Formula	Case	Theory	Remark	Result
low-density amorphous InGaZnO4 (5.53 g/cm³)	In atom (bonded to 6 O; to 5 O without the defect; 2.50 Å from the defect) at interstitial H (charge -1; as a hydroxyl; nearest metals In at 2.5 Å, Ga at 2.5 Å, Ga at 2.6 Å, Zn at 2.6 Å and In at 3.1 Å)	LAK on r2SCAN geometries	such values missed their lab check, which had only other elements; a learned potential made the glass; metals trap two of the electrons, and in HSE06 such forms are almost never as stable as charge +1; includes a lasting rearrangement of the glass	quadrupole coupling C_Q of ¹¹⁵In 176 MHz
amorphous indium gallium zinc oxide with an atomic ratio of In:Ga:Zn = 2:1:1	In atom (bonded to 5 O; 3.74 Å from the defect) at an O vacancy (charge 0; the missing O was bonded to 2 Ga and 1 Zn; nearest metals Ga at 1.4 Å, Ga at 1.5 Å, Zn at 2.1 Å, Ga at 2.8 Å and Ga at 3.7 Å)	r²SCAN	such values missed their lab check, which had only other elements; a learned potential made the glass	quadrupole coupling C_Q of ¹¹⁵In 116 MHz; field-gradient asymmetry η 0.41